Computed values

With optB88-vdW//rev-vdW-DF2, we obtain for CH2 adsorbed on Ir(111) precovered with 2.5 Me-amd per nm² (1.61 nm² cell, Me-amd: N,N'-dimethylacetamidinate) (remark: the same calculation in rev-vdW-DF2 missed its lab check on clean surfaces) a formation energy referenced to gas-phase CH4 and H2 of 0.80 eV.
With RPBE//rev-vdW-DF2, we obtain for RhCl(CO) on CO-precovered Rh(211) (5.6 CO/nm²) (1.07 nm² cell) (remark: the same calculation in rev-vdW-DF2 missed its lab check on clean surfaces; an adsorbed state may be short-lived) a formation energy relative to Rh(s), CH4(g), H2O(g), HCl(g) and H2(g) of 1.46 eV and a change in adsorbate binding energy from the clean surface (positive = weakened, negative = strengthened) of 1.03 eV.
Calculations on adsorbed Al(C2H5)(CH3O) on the Al-terminated ZrAl3(110) slab in the D0₂₃ structure with RPBE//rev-vdW-DF2 (remark: the same calculation in rev-vdW-DF2 missed its lab check) yield a ΔEf [Al(s), CH4(g), H2O(g), H2(g) reference] of 1.20 eV.
Calculations on interstitial oxygen near the interface between amorphous HfO2 and the underlying amorphous SiO2 (6.0 Å into the amorphous HfO2 from interface 1, bonded to 2 O at charge +2, bonded to 3 Hf at charge -2, Fermi level at the VBM of amorphous HfO2, against O2 molecules) with DFT-r2SCAN (remark: one site in one model; includes a wider rearrangement of the stack; the defect moves or rebonds away from this site; not converged with the cell's size; its depth differs with its charge; not checked against measurements) yield a formation energy of the defect with charge q = -1 of 1.52 eV and a formation energy of the defect with charge q = -2 of 2.03 eV.
Calculations on Ni(CO)2 adsorbed on the Si-terminated NiSi2(111) surface pre-covered by 15.6 Ni nm⁻² (1.15 nm² cell) with optB88-vdW//rev-vdW-DF2 (remark: the same calculation in rev-vdW-DF2 missed its lab check on clean surfaces) yield a ΔEf [Ni(s), CH4(g), H2O(g), H2(g) reference] of 2.26 eV and a change in adsorbate binding energy from the clean surface (positive = weakened, negative = strengthened) of -0.49 eV.
Calculations on atomic H adsorbed on Al-terminated θ-CuAl2(001) precovered with 21.9 H per nm² (1.46 nm² cell) with r2SCAN+rVV10//rev-vdW-DF2 (remark: the same calculation in rev-vdW-DF2 missed its lab check on clean surfaces; the surface itself rearranges) yield a reaction energy of formation from gaseous H2 of 0.12 eV and a change in adsorbate binding energy from the clean surface (positive = weakened, negative = strengthened) of 0.20 eV.
With rev-vdW-DF2, we obtain for cyclo[C(CH3)N(CH3)SiH2N(CH3)] adsorbed on Ni/Si-terminated NiSi(010) (axes b < a < c) (remark: this method missed its lab check) a reaction energy of formation from gaseous CH4, NH3, SiH4 and H2 of 1.83 eV.
With HISS, we obtain for C on Si's site near the interface of SiO2 on the polar faces of 4H-SiC (1.3 Å into the amorphous SiO2 from interface 2, the C face, (000-1), of 4H-SiC against SiO2, at a site bonded to 4 O, Fermi level at the VBM of 4H-SiC, against graphite and Si) (remark: one site in one model; not checked against measurements) a formation energy of the defect with charge q = +2 of 6.26 eV, a formation energy of the defect with charge q = +1 of 6.61 eV and a formation energy of the defect with charge q = 0 of 6.73 eV.